DFT results

C4CoHgN4S4 in I-4 by r²SCAN => lattice vibrational free energy at 50 K 85 meV/atom, lattice vibrational free energy at 100 K 81 meV/atom, lattice vibrational free energy at 200 K 65 meV/atom, lattice vibrational free energy at 298 K 40 meV/atom, lattice vibrational free energy at 600 K -69 meV/atom, lattice vibrational free energy at 1000 K -266 meV/atom